BaGeSe2 [Pmc21]
functional: HSE06 hybrid DFT
high-frequency dielectric constant ε∞: 7.97
index of refraction (n): 2.82
birefringence: 0.514
normal-incidence reflectance below the band gap: 0.227
optical polarizability: 19.2 Å³ per formula unit

Co(HSeO3)2·2H2O [P21/c]
functional: r2SCAN+U+rVV10 and HSE06
high-frequency dielectric constant ε∞: 2.90
ε_ionic: 2.82
index of refraction (n): 1.70
birefringence: 0.105
normal-incidence reflectance below the band gap: 0.068
optical polarizability: 15.9 Å³ per formula unit